At the r2SCAN meta-GGA level, YSc2ZrN4 [R3m] shows a reflectance at 450 nm of 24 %, a reflectance at 550 nm of 14 %, a reflectance at 633 nm of 4 % and a reflectance at 650 nm of 5 %. According to r2SCAN meta-GGA, V4Cr3Pt [P4/mmm] has a reflectance at 450 nm of 59 %, a reflectance at 550 nm of 57 %, a reflectance at 633 nm of 54 % and a reflectance at 650 nm of 55 %. According to r2SCAN meta-GGA, Zr8CO3 [C2/m] has a reflectance at 450 nm of 44 %, a reflectance at 550 nm of 48 %, a reflectance at 633 nm of 51 % and a reflectance at 650 nm of 51 %. According to r2SCAN meta-GGA, HfIr4Zn2Sn [P4/mmm] has a reflectance at 450 nm of 50 %, a reflectance at 550 nm of 49 %, a reflectance at 633 nm of 51 % and a reflectance at 650 nm of 51 %. At the r2SCAN meta-GGA level, CuAg2 [I4/mmm] shows a reflectance at 450 nm of 60 %, a reflectance at 550 nm of 81 %, a reflectance at 633 nm of 92 % and a reflectance at 650 nm of 93 %. According to r2SCAN meta-GGA, Sr4PdPt [I41/amd] has a reflectance at 450 nm of 40 %, a reflectance at 550 nm of 73 %, a reflectance at 633 nm of 69 % and a reflectance at 650 nm of 67 %. At the r2SCAN meta-GGA level, YU3P4 [Cmmm] shows a reflectance at 450 nm of 34 %, a reflectance at 550 nm of 33 %, a reflectance at 633 nm of 33 % and a reflectance at 650 nm of 33 %. At the r2SCAN meta-GGA level, Nb2VW2Mo4 [C2/m] shows a reflectance at 450 nm of 58 %, a reflectance at 550 nm of 58 %, a reflectance at 633 nm of 60 % and a reflectance at 650 nm of 61 %. According to r2SCAN meta-GGA, LaAl11 [I41/amd] has a reflectance at 450 nm of 81 %, a reflectance at 550 nm of 83 %, a reflectance at 633 nm of 85 % and a reflectance at 650 nm of 86 %. According to r2SCAN meta-GGA, AuAlSn [C2/m] has a reflectance at 450 nm of 73 %, a reflectance at 550 nm of 75 %, a reflectance at 633 nm of 73 % and a reflectance at 650 nm of 73 %. According to r2SCAN meta-GGA, CaLaAgSi3 [Fmmm] has a reflectance at 450 nm of 42 %, a reflectance at 550 nm of 47 %, a reflectance at 633 nm of 41 % and a reflectance at 650 nm of 40 %. According to r2SCAN meta-GGA, MgAl [P4/mmm] has a reflectance at 450 nm of 86 %, a reflectance at 550 nm of 85 %, a reflectance at 633 nm of 82 % and a reflectance at 650 nm of 80 %. At the r2SCAN+rVV10 level, LaAsSe [I4/mmm] shows a reflectance at 450 nm of 27 %, a reflectance at 550 nm of 27 %, a reflectance at 633 nm of 49 % and a reflectance at 650 nm of 51 %. At the r2SCAN meta-GGA level, MgZrIrPt [I-4m2] shows a reflectance at 450 nm of 45 %, a reflectance at 550 nm of 48 %, a reflectance at 633 nm of 59 % and a reflectance at 650 nm of 61 %. According to r2SCAN meta-GGA, GdOs2Al2B [P4/mmm] has a reflectance at 450 nm of 34 %, a reflectance at 550 nm of 40 %, a reflectance at 633 nm of 45 % and a reflectance at 650 nm of 45 %. According to r2SCAN meta-GGA, Pt7Ga [Fm-3m] has a reflectance at 450 nm of 63 %, a reflectance at 550 nm of 68 %, a reflectance at 633 nm of 69 % and a reflectance at 650 nm of 70 %.